Calculated properties

[DD-r²SCAN] monoclinic indium gallium zinc oxide (P2/m), pair made of the O vacancy and a Mg-on-Zn substitution, with its cations ordered, on the O site with 3 In + 1 Zn neighbours at a mean 2.12 Å, net spin 0 μB at charge +2 and 1 μB at charge +1 (remark: one charge is never the lowest (negative U); the pair isn't bound at some charges; such barriers missed their lab check, and real ones can be far lower): classical hole capture barrier at charge +1 from the configuration coordinate diagram = 1.17 eV
[r²SCAN] gallium mononitride, Li-on-Ga substitution, net spin 1 μB at charge -1 and 0 μB at charge -2 (remark: such barriers missed their lab check, and real ones can be far lower): classical electron capture barrier at charge -1 from the configuration coordinate diagram = 0.35 eV
[HISS] baddeleyite-type hafnium(IV) oxide, Cr-on-Hf substitution, net spin 2 μB at charge 0 and 3 μB at charge -1 (remark: the host also self-traps holes; such barriers missed their lab check, and real ones can be far lower): classical hole capture barrier at charge -1 from the configuration coordinate diagram = 0.07 eV, Marcus hole-capture barrier, q = -1 = 0.03 eV
[HSE] β-trisilicon tetranitride, Ag in an interstitial position, net spin 1 μB at charge -2 and 0 μB at charge -3 (remark: one charge is never the lowest (negative U); such barriers missed their lab check, and real ones can be far lower): classical electron capture barrier at charge -2 from the configuration coordinate diagram = 0.02 eV, Marcus barrier height for electron trapping at the defect with charge -2 = 0.02 eV